Computed values

Task: estimate the r²SCAN+U result for Mn2CrTaO6 (#146).
Answer: magnetization M 0.00 μ_B/atom

Q: What does r2SCAN give for SrMgRh (P-62m)?
A: The reflectivity at 450 nm is 54 %, the reflectivity at 550 nm is 52 %, the reflectivity at 633 nm is 56 % and the reflectivity at 650 nm is 57 %.

Q: What does r²SCAN+rVV10 give for Cs2K5O2Cl3 (#139)?
A: The E_hull is 18 meV atom⁻¹, the crystal binding energy relative to isolated atoms is 3.07 eV atom⁻¹ and the crystallographic density Dx is 2.81 g/cm³.

Q: What does r2SCAN give for TaRuCu2 (#139)?
A: The mean Bader effective charge QB of Ta is 1.30 e, the mean Bader effective charge QB of Ru is -0.84 e and the mean Bader effective charge QB of Cu is -0.23 e.

Task: estimate the r2SCAN result for Y3Pt3In2Sn (#38).
Answer: reflectivity at 450 nm 49 %, reflectivity at 550 nm 49 %, reflectivity at 633 nm 50 % and reflectivity at 650 nm 50 %

Task: estimate the r2SCAN result for AgB2O4 (#122).
Answer: mh* (ab plane) 7.5 mₑ and m*h,∥c 2.7 mₑ

Q: What does r2SCAN give for Cs2BaCu3F12 (#12)?
A: The volume per atom is 16.1 Å³/atom.

Task: estimate the r2SCAN result for AgAsOS (P21).
Answer: B/G 2.82, compressional wave velocity 2.61 km/s, transverse elastic wave velocity vt 1.28 km/s, mean acoustic wave velocity 1.44 km/s, Debye temperature TD 156 K and amorphous limit of the lattice thermal conductivity 0.38 W/mK

Q: What does r2SCAN give for V4AlC2 (Cmcm)?
A: The compression modulus is 213 GPa.

Q: What does r²SCAN+rVV10 give for Rb3La2UTe6 (#12)?
A: The U atomic magnetic moment μ(U) is 2.83 μB.

Task: estimate the r²SCAN+rVV10 result for NaMgIn2Cl5 (#36).
Answer: EFG tensor eigenvalue Vzz for Na 0.92 ×10²¹ V/m², quadrupole asymmetry parameter for sodium 0.82, absolute value of the nuclear quadrupole coupling constant of sodium 2.31 MHz, highest nuclear quadrupole resonance frequency of sodium 1.28 MHz, EFG tensor eigenvalue Vzz for Mg -0.42 ×10²¹ V/m² and quadrupole asymmetry parameter for magnesium 0.20

Q: What does r2SCAN give for Sc5Co2PtIn2 (#127)?
A: The logarithmic volume derivative of the magnetic moment is 4.15 and the bulk modulus B is 91.6 GPa.